Simulation summary

According to DFT (PBEsol), Hg<sub>3</sub>S<sub>2</sub>Se [P3m1, #156] has an incompressibility of 57 GPa. At the HSE06 hybrid DFT level, Ti<sub>3</sub>WCu<sub>2</sub> intermetallic [P4/mmm, #123] shows an incompressibility of 147 GPa. At the DFT (PBEsol) level, Ti<sub>3</sub>WCo<sub>2</sub> intermetallic [P4/mmm, #123] shows an incompressibility of 195 GPa. According to DFT (PBEsol), the nickel indium telluride Ni<sub>2</sub>InTe [Pbcm, #57] has an incompressibility of 117 GPa.